| Crystal | System | Method | Remark | Result |
|---|---|---|---|---|
| gaseous RuH(PF3) | name: hydrido(trifluorophosphine)ruthenium | binary-encounter-Bethe (BEB) theory on Hartree-Fock orbitals with an ωB97M-V threshold | not checked against measurements; Hartree-Fock's electronic state may differ from DFT's | maximum total electron ionization cross section σ_max 11.7 Å²; position of the maximum in the electron ionisation cross-section 90 eV |
| reaction Ru(C2H5)Cp(CO)2(g) + (CH3)3CNH2(g) → Ru(s) + 5 C2H4(g) + HCN(g) + 2 CO(g) | - | ωB97M(2) with measured sublimation enthalpies | the same calculation in ωB97M-V missed its lab check | ΔrH(298 K) 5.90 eV |